{"compound": "interstitial O near the interface of HfO2 on GaN(0001)", "system": "3.3 Å into the GaN from interface 1, the Ga face, (0001), of GaN against HfO2, bonded to 4 Ga at charge +2, bonded to 2 Ga + 1 N at charge 0", "method": "HSE06 hybrid DFT", "remark": "one site in one model; includes a wider rearrangement of the stack; the defect moves or rebonds away from this site; this method missed its lab check", "effective correlation energy U (charge +1) [eV]": 0.06}
{"compound": "amorphous multicomponent oxide with In, Ga and Zn cations in a mole ratio of 3:2:1", "system": "O atom (neighbours Ga at 1.79 Å (which has 4 O), Zn at 1.99 Å (5 O), In at 2.17 Å (6 O); 3.92 Å from the defect) at an O vacancy (charge 0; the missing O was bonded to 2 In, 1 Ga and 1 Zn; nearest metals In at 1.7 Å, Ga at 1.8 Å, Zn at 2.2 Å, In at 2.4 Å and In at 3.4 Å), spectrum broadened by 1 eV, photon energies calibrated using the experimental ZnO peak", "method": "LAK with a full core hole on r2SCAN geometries", "remark": "not checked against measurements; a learned potential made the glass", "peak cross-section of the O K-edge absorption (1st of 3 peaks) [Mb]": 0.87, "peak cross-section of the O K-edge absorption (2nd of 3 peaks) [Mb]": 0.80, "peak cross-section of the O K-edge absorption (3rd of 3 peaks) [Mb]": 0.62}
{"compound": "BPSG (Si₂₈B₆P₄O₇₅ model, Si:B:P = 14:3:2)", "system": "reaction Si-O + HBr → Si-Br + H-O of one molecule with one Si-O bond, cleavage of one 1.62 Å bond chosen for a low-lying transition state, between an attacked Si bonded to 4 O and a leaving O bonded to 1 B and 1 Si with a bond angle of 123°", "method": "PBE0-D3(BJ) on r2SCAN+rVV10 geometries", "remark": "the same calculation in r2SCAN+rVV10 missed its lab check on reaction energies; the glass is a bond-switching model; other bonds change too", "reaction energy (from the free gas and the empty glass, negative if favourable) [eV]": 0.50}
{"compound": "InAlP₂ (space group P-4m2) with 12.5% of the In atoms replaced by Cd (1.4×10²¹ cm⁻³)", "system": "ordered alloy phase, periodic dopants in the neutral charge state, undoped r2SCAN lattice vectors, spin-orbit effects omitted", "method": "r2SCAN meta-GGA", "remark": "not checked against measurements", "shift of the valence band edge on doping (aligned at the host's cores) [eV]": 0.152, "spectral weight kept by the valence band edge [%]": 92, "share of the valence band edge on Cd [%]": 5.4, "shift of the conduction band edge on doping (aligned at the host's cores) [eV]": 0.113, "spectral weight kept by the conduction band edge [%]": 99, "share of the conduction band edge on Cd [%]": 3.1}
{"compound": "gaseous AlCl3(thf)", "system": "name: trichloro(tetrahydrofuran)aluminium", "method": "CCSD(T)//ωB97X-D3(BJ)", "remark": "not checked against measurements; the ion is at best metastable; a dipole-bound anion wouldn't show in this basis", "adiabatic electron affinity (the anion is in loosely held pieces) [eV]": 0.04}
{"compound": "monoclinic ZrO2", "space_group": "P21/c", "system": "Se on O's site, charge +3, spin 1/2, on the O site with 3 Zr at a mean 2.09 Å, about C1 symmetry, nucleus: O with 1 Se at 2.04 Å and 3 Zr at 2.15 to 2.35 Å, 2.04 Å from the atom with the most spin", "method": "r2SCAN on HSE06 geometries", "remark": "this charge is never the stable one", "quadrupole coupling eQVzz/h of ¹⁷O [MHz]": -5.12, "net spin on the atom (in its Voronoi cell) [electrons]": 0.108}
{"compound": "gaseous Ni(NH2)Cl", "method": "ωB97X-D3(BJ)", "dipole moment [D]": 4.16}
{"compound": "GaAs(110), with one OH on each top Ga and one H on each top As", "system": "reaction O-H* + ZnEt2 → O-ZnEt* + C2H6 (first ligand exchange), 1.35 nm² cell", "method": "r2SCAN+rVV10", "remark": "this method missed its lab check on barriers", "activation barrier (from the adsorbed state) [eV]": 0.71, "transition-state energy (relative to the separated reactants) [eV]": -0.16, "reverse barrier (from the adsorbed products) [eV]": 1.58, "overall barrier (largest rise from any state to a later one, desorption included) [eV]": 0.71}
{"compound": "amorphous multicomponent oxide with In, Ga and Zn cations in a mole ratio of 2:1:3", "system": "Zn atom (bonded to 4 O; 3.85 Å from the defect) at an O vacancy holding two H (charge 0; as two H on metals; the missing O was bonded to 4 In; nearest metals In at 2.2 Å, In at 2.3 Å, In at 2.4 Å, In at 2.8 Å and Zn at 3.0 Å)", "method": "LAK on r2SCAN geometries", "remark": "such values missed their lab check; a learned potential made the glass", "quadrupole coupling C_Q of ⁶⁷Zn [MHz]": -14.1}
{"compound": "3C-GaP", "system": "Nb_Ga, lowest-energy structure taken separately for each charge", "method": "HSE06 hybrid DFT", "remark": "the spin is unsure; not checked against measurements", "relaxation volume (charge -1, Fermi level at the valence band top) [Å³]": 6.2, "relaxation volume (charge -1, Fermi level at the conduction band bottom) [Å³]": 9.5, "slope of the formation energy with tensile biaxial strain in the (001) plane (charge -1, Fermi level at the valence band top, minimum over orientations) [meV/%]": -53, "slope of the formation energy with tensile biaxial strain in the (001) plane (charge -1, Fermi level at the valence band top, maximum over orientations) [meV/%]": -11, "slope of the formation energy with tensile strain under uniaxial stress along [110] (charge -1, Fermi level at the valence band top, minimum over orientations) [meV/%]": -26, "slope of the formation energy with tensile strain under uniaxial stress along [110] (charge -1, Fermi level at the valence band top, maximum over orientations) [meV/%]": -5}
{"compound": "fourth transition state in the aqueous cleavage of the Si-Si bond of SiF3-SiH3 (a cluster model of silicon) by NH2O⁻", "system": "3 further explicit waters, etchant at 1 mol/L, associative path; at this point: Si-O forms", "method": "B3LYP-D4/C-PCM", "Si-Si distance (bond to the leaving group) [Å]": 2.358, "magnitude of the imaginary frequency [cm-1]": 101, "Si-O distance (forming bond) [Å]": 2.434, "angle between the forming bond and the bond to the leaving group [degrees]": 78}
{"compound": "rhombohedral LaAlO3", "space_group": "R-3c", "system": "Hf on Al's site next to N on O's site, charge +2, C1 symmetry, local vibrational mode: the only one found about its light atoms", "method": "RPBE at r2SCAN's lattice", "remark": "its lab check passed, but had no case like this", "harmonic wavenumber [cm-1]": 885}